Calculated properties

When the reaction H2O(g) → OH* + H* (dissociative adsorption; OH goes to the Si atom and H to the Ge atom) at neighbouring atoms of two dimers in one row (bare Si and bare Ge) on clean Si(001)-2×1 (2.36 nm² cell) is calculated with transition-state theory on r2SCAN+rVV10 (remark: this method missed its lab check on barriers; the path was followed in a higher electronic state), the log₁₀ of the rate of crossing the barrier from the gas, per free site, in s⁻¹, at p = 1 Torr and T = 600 °C is 4.8, the log₁₀ of the rate of crossing the barrier from the gas, per free site, in s⁻¹, at p = 1 Torr and T = 800 °C is 4.4 and the log₁₀ of the rate of crossing the barrier from the gas, per free site, in s⁻¹, at p = 1 Torr and T = 1000 °C is 4.1.
When the reaction O-WF5* + H → O-WF4* + HF (ligand's removal by a hydrogen atom; following O-H* + WF6 → O-WF5* + HF; the grafted W is bonded to one O of the surface) on (101) face of α-cristobalite (SiO2) bearing 4.9 single silanols (≡Si–OH) per square nanometre (1.63 nm² cell) is calculated with transition-state theory on RPBE//r2SCAN+rVV10 (remark: not checked against measurements), the base-10 logarithm of the forward reaction rate (s⁻¹ per vacant site) for the gaseous reactant at 1 Torr and 100 °C is -0.4, the base-10 logarithm of the forward reaction rate (s⁻¹ per vacant site) for the gaseous reactant at 1 Torr and 200 °C is 0.8, the base-10 logarithm of the forward reaction rate (s⁻¹ per vacant site) for the gaseous reactant at 1 Torr and 300 °C is 1.7 and the base-10 logarithm of the forward reaction rate (s⁻¹ per vacant site) for the gaseous reactant at 1 Torr and 400 °C is 2.3.
We ran transition-state theory on RPBE//r2SCAN+rVV10 on the etch step (*N)2(*NH)Si(OH) + HF(g) → (*N)2(*NH)SiF + H2O(g) (HF replacing OH) on (0001) surface of β-Si3N4 terminated by NH2 (6.0 nm⁻²) and NH (6.0 nm⁻²) (1.50 nm² cell) (remark: r2SCAN+rVV10 missed its lab check on barriers) and found that its base-10 logarithm of the reaction rate in s⁻¹ per unoccupied site, starting from the gaseous reactant at 1 Torr and 250 °C is -11.9, its base-10 logarithm of the reaction rate in s⁻¹ per unoccupied site, starting from the gaseous reactant at 1 Torr and 600 °C is -6.2, its log₁₀[k(25 °C)/s⁻¹] for reaction from the adsorbed complex is -19.8, its log₁₀[k(250 °C)/s⁻¹] for reaction from the adsorbed complex is -6.1 and its log₁₀[k(600 °C)/s⁻¹] for reaction from the adsorbed complex is 1.1.
We ran transition-state theory on RPBE//r2SCAN+rVV10 on the reaction B(CH3)3(g) → B(CH3)2* + CH3* (dissociative adsorption) at two neighbouring rebonded atoms at a step's foot (bare Si and bare Si) on otherwise H-covered Si(001)-(2×1) with SB steps (rebonded) (4.73 nm² cell) (remark: r2SCAN+rVV10 missed its lab check on barriers) and found that its log₁₀ of the rate of crossing the barrier from the gas, per free site, in s⁻¹, at p = 1 Torr and T = 400 °C is -2.5, its log₁₀ of the rate of crossing the barrier from the gas, per free site, in s⁻¹, at p = 1 Torr and T = 600 °C is -1.9, its log₁₀ of the rate of crossing the barrier from the gas, per free site, in s⁻¹, at p = 1 Torr and T = 800 °C is -1.4 and its log₁₀ of the rate of crossing the barrier from the gas, per free site, in s⁻¹, at p = 1 Torr and T = 1000 °C is -1.1.
We ran transition-state theory on r2SCAN+rVV10 on the reaction O-H* + MoO2Cl2 → O-MoO2Cl* + HCl (first ligand exchange) on Ge(100)-(2×1), with one OH and one H on each dimer, and every OH on the same side of the row (1.28 nm² cell) (remark: this method missed its lab check on barriers) and found that its log₁₀ of the rate of crossing the barrier from the gas, per free site, in s⁻¹, at p = 1 Torr and T = 400 °C is 4.1, its lg(k/s⁻¹), adsorbed state → TS, at 100 °C is 5.4, its lg(k/s⁻¹), adsorbed state → TS, at 200 °C is 7.0, its lg(k/s⁻¹), adsorbed state → TS, at 300 °C is 8.0 and its lg(k/s⁻¹), adsorbed state → TS, at 400 °C is 8.7.
When the ligand transfer F* + SiHCl(CH3)2 → Cl* + SiHF(CH3)2, which hands Cl to a top La atom (originally bonded to 9 F) on LaF3(0001) (1.33 nm² cell) is calculated with transition-state theory on ωB97M-V//r2SCAN+rVV10 (remark: r2SCAN+rVV10 missed its lab check on barriers), the log10 of the rate per vacant site in s⁻¹ for barrier crossing from the gas phase, 1 Torr and 150 °C is -0.1, the log10 of the rate per vacant site in s⁻¹ for barrier crossing from the gas phase, 1 Torr and 250 °C is -0.1, the log10 of the rate per vacant site in s⁻¹ for barrier crossing from the gas phase, 1 Torr and 350 °C is -0.1, the log10 of the rate coefficient in s⁻¹ for crossing the activation barrier from the adsorbed state, 150 °C is 5.1, the log10 of the rate coefficient in s⁻¹ for crossing the activation barrier from the adsorbed state, 250 °C is 6.4 and the log10 of the rate coefficient in s⁻¹ for crossing the activation barrier from the adsorbed state, 350 °C is 7.2.
We ran transition-state theory on HSE06-D3(BJ)//r2SCAN+rVV10 on the ligand transfer F* + SiHCl(CH3)2 → H* + SiFCl(CH3)2, which hands H to a top In atom (originally bonded to 3 O and 3 F) on fluorinated bixbyite In2O3(111), with 3.4 F per nm² (1.78 nm² cell) (remark: r2SCAN+rVV10 missed its lab check on barriers) and found that its log10 of the rate per vacant site in s⁻¹ for barrier crossing from the gas phase, 1 Torr and 150 °C is -3.9, its log10 of the rate per vacant site in s⁻¹ for barrier crossing from the gas phase, 1 Torr and 250 °C is -3.1, its log10 of the rate per vacant site in s⁻¹ for barrier crossing from the gas phase, 1 Torr and 350 °C is -2.5, its log10 of the rate coefficient in s⁻¹ for crossing the activation barrier from the adsorbed state, 150 °C is 2.1, its log10 of the rate coefficient in s⁻¹ for crossing the activation barrier from the adsorbed state, 250 °C is 4.0 and its log10 of the rate coefficient in s⁻¹ for crossing the activation barrier from the adsorbed state, 350 °C is 5.4.
We ran transition-state theory on HSE06-D3(BJ)//r2SCAN+rVV10 on the ligand transfer F* + SiHCl(CH3)2 → Cl* + SiHF(CH3)2, which hands Cl to a top Hf atom (originally bonded to 5 F and 3 O) on fluorine-terminated m-HfO2(-111) with a F surface density of 18.3 nm⁻² (1.31 nm² cell) (remark: r2SCAN+rVV10 missed its lab check on barriers; a lower path may exist; the starting site has a lower form; the surface is metastable, as it has a lower form) and found that its log10 of the rate per vacant site in s⁻¹ for barrier crossing from the gas phase, 1 Torr and 150 °C is -11.8, its log10 of the rate per vacant site in s⁻¹ for barrier crossing from the gas phase, 1 Torr and 250 °C is -9.5, its log10 of the rate per vacant site in s⁻¹ for barrier crossing from the gas phase, 1 Torr and 350 °C is -7.9, its log10 of the rate coefficient in s⁻¹ for crossing the activation barrier from the adsorbed state, 150 °C is -8.2, its log10 of the rate coefficient in s⁻¹ for crossing the activation barrier from the adsorbed state, 250 °C is -4.2 and its log10 of the rate coefficient in s⁻¹ for crossing the activation barrier from the adsorbed state, 350 °C is -1.5.
When the reaction SiH4(g) → SiH3* + H* (dissociative adsorption; SiH3 goes to the As atom and H to the Al atom) at two bonded surface atoms (bare Al and bare As) on adsorbate-free AlAs(110) (1.36 nm² cell) is calculated with transition-state theory on r2SCAN+rVV10 (remark: this method missed its lab check on barriers), the base-10 logarithm of the forward reaction rate (s⁻¹ per vacant site) for the gaseous reactant at 1 Torr and 400 °C is -0.5, the base-10 logarithm of the forward reaction rate (s⁻¹ per vacant site) for the gaseous reactant at 1 Torr and 550 °C is 0.0, the base-10 logarithm of the forward reaction rate (s⁻¹ per vacant site) for the gaseous reactant at 1 Torr and 700 °C is 0.4, the log10(kf/s⁻¹) at 400 °C starting from the adsorbed pre-reaction complex is 5.8, the log10(kf/s⁻¹) at 550 °C starting from the adsorbed pre-reaction complex is 6.8 and the log10(kf/s⁻¹) at 700 °C starting from the adsorbed pre-reaction complex is 7.5.
We ran transition-state theory on rev-vdW-DF2//r2SCAN+rVV10 on the reaction SiH2Cl2(g) → SiH2Cl* + Cl* (dissociative adsorption) at the two atoms of one dimer (bare Si and bare Si) on otherwise H-covered Si(001)-2×1, with one Sb atom in the nearest like top site that isn't bonded to the site (no H on Sb, 2.36 nm² cell) (remark: r2SCAN+rVV10 missed its lab check on barriers) and found that its log₁₀ of the rate of crossing the barrier from the gas, per free site, in s⁻¹, at p = 1 Torr and T = 400 °C is 3.1, its log₁₀ of the rate of crossing the barrier from the gas, per free site, in s⁻¹, at p = 1 Torr and T = 600 °C is 2.7, its log₁₀ of the rate of crossing the barrier from the gas, per free site, in s⁻¹, at p = 1 Torr and T = 800 °C is 2.5, its log₁₀ of the rate of crossing the barrier from the gas, per free site, in s⁻¹, at p = 1 Torr and T = 1000 °C is 2.4, its lg(k/s⁻¹), adsorbed state → TS, at 400 °C is 11.3 and its lg(k/s⁻¹), adsorbed state → TS, at 600 °C is 11.4.
We ran transition-state theory on RPBE//r2SCAN+rVV10 on the reaction InCH3(g) + NH2* → NH(InH(CH3))* (insertion in a surface bond) at a surface Ga atom on otherwise H-covered GaN(0001) (H on three top atoms in four, a neighbouring Ga bears H, 1.05 nm² cell) (remark: not checked against measurements; the surface rearranged as it relaxed) and found that its log₁₀ of the rate of crossing the barrier from the gas, per free site, in s⁻¹, at p = 1 Torr and T = 900 °C is -2.4, its log₁₀ of the rate of crossing the barrier from the gas, per free site, in s⁻¹, at p = 1 Torr and T = 1100 °C is -1.6, its lg(k/s⁻¹), adsorbed state → TS, at 700 °C is -1.0, its lg(k/s⁻¹), adsorbed state → TS, at 900 °C is 1.5 and its lg(k/s⁻¹), adsorbed state → TS, at 1100 °C is 3.2.
When the reaction (O)2TiCl2* + H2O → (O)2TiCl(OH)* + HCl (co-reactant's ligand exchange; following O-H* + TiCl4 → O-TiCl3* + HCl and then O-H* + O-TiCl3* → (O)2TiCl2* + HCl; the grafted Ti is bonded to two O of the surface) on OH-terminated anatase TiO2(001) with 4.7 terminal OH groups per nm² (1.28 nm² cell) is calculated with transition-state theory on rev-vdW-DF2//r2SCAN+rVV10 (remark: r2SCAN+rVV10 missed its lab check on barriers; the products lie above the transition state), the log₁₀ of the rate of crossing the barrier from the gas, per free site, in s⁻¹, at p = 1 Torr and T = 100 °C is 3.0, the log₁₀ of the rate of crossing the barrier from the gas, per free site, in s⁻¹, at p = 1 Torr and T = 200 °C is 2.6, the log₁₀ of the rate of crossing the barrier from the gas, per free site, in s⁻¹, at p = 1 Torr and T = 300 °C is 2.3, the log₁₀ of the rate of crossing the barrier from the gas, per free site, in s⁻¹, at p = 1 Torr and T = 400 °C is 2.2, the lg(k/s⁻¹), adsorbed state → TS, at 100 °C is 6.5 and the lg(k/s⁻¹), adsorbed state → TS, at 200 °C is 7.8.
We ran transition-state theory on HSE06-D3(BJ)//r2SCAN+rVV10 on the etch step (*C)3SiH + HCl(g) → (*C)3SiCl + H2(g) (HCl replacing H) on 4H-SiC(0001), with one H on each top Si atom (0.98 nm² cell) (remark: r2SCAN+rVV10 missed its lab check on barriers; on the hexagonally stacked one of this polytype's two terraces) and found that its base-10 logarithm of the reaction rate in s⁻¹ per unoccupied site, starting from the gaseous reactant at 1 Torr and 25 °C is -23.5, its base-10 logarithm of the reaction rate in s⁻¹ per unoccupied site, starting from the gaseous reactant at 1 Torr and 250 °C is -12.2, its base-10 logarithm of the reaction rate in s⁻¹ per unoccupied site, starting from the gaseous reactant at 1 Torr and 600 °C is -6.0, its log₁₀[k(25 °C)/s⁻¹] for reaction from the adsorbed complex is -17.4 and its log₁₀[k(250 °C)/s⁻¹] for reaction from the adsorbed complex is -5.2.
We ran transition-state theory on rev-vdW-DF2//r2SCAN+rVV10 on the reaction GeH4(g) → GeH3* + H* (dissociative adsorption) at the two atoms of one dimer (bare Si and bare Si) on Si0.75Ge0.25(001)-(2×1), clean surface (2.41 nm² cell) (remark: r2SCAN+rVV10 missed its lab check on barriers; one random arrangement of the alloy) and found that its log₁₀ of the rate of crossing the barrier from the gas, per free site, in s⁻¹, at p = 1 Torr and T = 400 °C is 2.3, its log₁₀ of the rate of crossing the barrier from the gas, per free site, in s⁻¹, at p = 1 Torr and T = 600 °C is 2.5, its log₁₀ of the rate of crossing the barrier from the gas, per free site, in s⁻¹, at p = 1 Torr and T = 800 °C is 2.6, its log₁₀ of the rate of crossing the barrier from the gas, per free site, in s⁻¹, at p = 1 Torr and T = 1000 °C is 2.8, its lg(k/s⁻¹), adsorbed state → TS, at 400 °C is 8.8 and its lg(k/s⁻¹), adsorbed state → TS, at 600 °C is 9.6.